crystal; case; theory; remark; nbb,broken per simulation cell
initially bare 4H-SiC(11-20), after adsorbing 22.4 H per nm²; 1.07 nm² cell; r2SCAN+rVV10; a rebuilt layer, which a real surface needn't reach; 4
GaN(101̄0) with 8.1 × 10¹⁴ HF cm⁻² adsorbed, terminated by one F on each top Ga and one H on each top N; 0.99 nm² cell; r2SCAN+rVV10; a rebuilt layer, which a real surface needn't reach; 6
F adsorbed on clean Rh(111), coverage 24.1 nm⁻²; 0.75 nm² cell; r2SCAN+rVV10; "a rebuilt layer, which a real surface needn't reach; r2SCAN+rVV10's magnetism here may be an artefact"; 29
initially bare diamond(100), with symmetric dimers (2×1), after adsorbing 1.0 HF per nm²; 1.01 nm² cell; r2SCAN+rVV10; r2SCAN+rVV10's magnetism here may be an artefact; 0
Ge(111), with one H on each top Ge atom, after adsorbing 1.6 H per nm²; 1.25 nm² cell; r2SCAN+rVV10; a rebuilt layer, which a real surface needn't reach; 1
SiO₂(0001) α-quartz slab, initially clean with siloxane termination, following replacement of oxygen by chlorine (2.8 O nm⁻², 2 Cl for each); 1.44 nm² cell; r2SCAN+rVV10; a rebuilt layer, which a real surface needn't reach; 18
initially bare rutile GeO2(110), after adsorbing 5.6 HCl per nm²; 1.07 nm² cell; r2SCAN+rVV10; sensitive to the slab's thickness; 0
initially bare tetragonal SrTiO3(001), SrO-ended, after adsorbing 14.9 HCl per nm²; 1.21 nm² cell; r2SCAN+rVV10; "a lower structure may exist; a rebuilt layer, which a real surface needn't reach"; 46